With PBEsol + non-self-consistent spin-orbit coupling on rescaled r2SCAN geometries, we obtain for a free-standing (100) slab, 2.19 nm thick, of cubic PtAl [P2$_1$3] (18-atomic-layer slab, Al/Pt termination on both sides, each cleaved 0.92 Å above the next Al/Pt layer, in-plane current along the less conductive <100> direction at 300 K) (remark: not checked against measurements) a ballistic conductance per width G/W at -0.2 eV relative to the Fermi level of 6.62 G₀/nm, a ballistic conductance per width G/W at -0.1 eV relative to the Fermi level of 5.64 G₀/nm, a ballistic conductance per width G/W at +0.1 eV relative to the Fermi level of 5.01 G₀/nm and a ballistic conductance per width G/W at +0.2 eV relative to the Fermi level of 5.75 G₀/nm.
Calculations on a free-standing (110) slab, 1.06 nm thick, of cubic IrAl [Pm$\bar{3}$m] (5 layers of atoms, upper face decorated with ordered hydrogen adatoms (7.9 nm⁻²), J ∥ [1$\bar{1}$0], T = 300 K) with RPBE on rescaled r2SCAN geometries (remark: not checked against measurements) yield a ballistic conductance per width G/W at -0.2 eV relative to the Fermi level of 6.95 G₀/nm, a ballistic conductance per width G/W at -0.1 eV relative to the Fermi level of 6.23 G₀/nm, a ballistic conductance per width G/W at +0.1 eV relative to the Fermi level of 5.31 G₀/nm and a ballistic conductance per width G/W at +0.2 eV relative to the Fermi level of 5.13 G₀/nm.
Calculations on a free-standing (110) slab, 1.47 nm thick, of cubic rhodium aluminide [Pm$\bar{3}$m] ([001] transport, 7 ML slab, 300 K) with r²SCAN (remark: not checked against measurements) yield a ballistic conductance per unit width of 11.0 G₀/nm, a Sharvin conductance per unit cross section G$_{Sh}$/A of 0.579 ×10¹⁵ S/m², a ratio of ballistic conductance per cross-sectional area to that of the bulk of 1.23 and an electrical conductivity normalized to the bulk value for the same constant relaxation time of 1.06.
With PBEsol on rescaled r2SCAN geometries, we obtain for a free-standing (001) slab, 0.4 nm thick, of tetragonal dimolybdenum nitride [I4$_1$/amd] (6 atomic layers, 300 K, current along the more conductive in-plane <100> axis) (remark: not checked against measurements) a ballistic conductance per width G/W at -0.2 eV relative to the Fermi level of 3.16 G₀/nm, a ballistic conductance per width G/W at -0.1 eV relative to the Fermi level of 3.48 G₀/nm, a ballistic conductance per width G/W at +0.1 eV relative to the Fermi level of 5.29 G₀/nm and a ballistic conductance per width G/W at +0.2 eV relative to the Fermi level of 5.22 G₀/nm.
Calculations on a free-standing (110) slab, 3.06 nm thick, of cubic gold [Fm$\bar{3}$m] ([001] transport, 21 ML slab, 300 K) with PBEsol on rescaled r2SCAN geometries (remark: not checked against measurements) yield a ballistic conductance per unit width of 30.7 G₀/nm, a Sharvin conductance per unit cross section G$_{Sh}$/A of 0.784 ×10¹⁵ S/m², a ratio of ballistic conductance per cross-sectional area to that of the bulk of 0.888 and an electrical conductivity normalized to the bulk value for the same constant relaxation time of 0.778.
With r²SCAN, we obtain for a free-standing 3.13 nm thick (001) film of MoSi2 [I4/mmm] (24 atomic layers, both faces Si-terminated and cut 1.29 Å above the next Mo layer, 300 K, current along [110]) (remark: not checked against measurements) a ballistic conductance per width G/W at -0.2 eV relative to the Fermi level of 7.38 G₀/nm, a ballistic conductance per width G/W at -0.1 eV relative to the Fermi level of 6.38 G₀/nm, a ballistic conductance per width G/W at +0.1 eV relative to the Fermi level of 7.49 G₀/nm and a ballistic conductance per width G/W at +0.2 eV relative to the Fermi level of 7.94 G₀/nm.
With r²SCAN, we obtain for a free-standing (010) slab, 0.41 nm thick, of orthorhombic titanium disilicide [Fddd] (slab of 6 atomic planes at 300 K, two silicon-terminated surfaces, each cut 0.72 Å above the next titanium plane, current flow parallel to [10$\bar{1}$], indexed with a shortest and c longest) (remark: not checked against measurements; partly reconstructed from the ideal cut; very sensitive to the Fermi level) a ballistic conductance per width G/W at -0.2 eV relative to the Fermi level of 2.32 G₀/nm, a ballistic conductance per width G/W at -0.1 eV relative to the Fermi level of 1.98 G₀/nm, a ballistic conductance per width G/W at +0.1 eV relative to the Fermi level of 0.945 G₀/nm and a ballistic conductance per width G/W at +0.2 eV relative to the Fermi level of 1.29 G₀/nm.
Calculations on a free-standing (100) slab, 1.42 nm thick, of cubic molybdenum [Im$\bar{3}$m] ([011] transport, 9 ML slab, 300 K) with PBEsol + non-self-consistent spin-orbit coupling on rescaled r2SCAN geometries (remark: not checked against measurements) yield a ballistic conductance per width G/W at -0.2 eV relative to the Fermi level of 15.6 G₀/nm, a ballistic conductance per width G/W at -0.1 eV relative to the Fermi level of 15.4 G₀/nm, a ballistic conductance per width G/W at +0.1 eV relative to the Fermi level of 17.6 G₀/nm and a ballistic conductance per width G/W at +0.2 eV relative to the Fermi level of 17.2 G₀/nm.